{"compound": "clean RuAl(110)", "system": "intact adsorbed Al(NMe2)3, coverage 1.00 per nm²", "method": "r2SCAN on r2SCAN+rVV10 geometries", "WF after adsorption [eV]": 3.51}
{"compound": "bare Mo(110)", "system": "reacted H2S (split into S (on Mo) and 2 × H (on Mo)), coverage 0.89 per nm²", "method": "r2SCAN on r2SCAN+rVV10 geometries", "remark": "other products may be lower", "WF after adsorption [eV]": 4.69}
{"compound": "bare Ir(111)", "system": "reacted Cl2 (split into 2 × Cl (on Ir)), coverage 0.98 per nm²", "method": "r2SCAN on r2SCAN+rVV10 geometries", "remark": "other products may be lower", "WF after adsorption [eV]": 5.23}
{"compound": "bare Ru(0001)", "system": "intact adsorbed SiCl4, coverage 0.99 per nm²", "method": "r2SCAN on r2SCAN+rVV10 geometries", "remark": "at best metastable, as a reacted form is lower", "WF after adsorption [eV]": 3.99}